Formula  Space group  Method  Bulk modulus K [GPa]
Zn5S3Te2  C2, monoclinic  MACE-MPA-0 (machine-learned potential)  55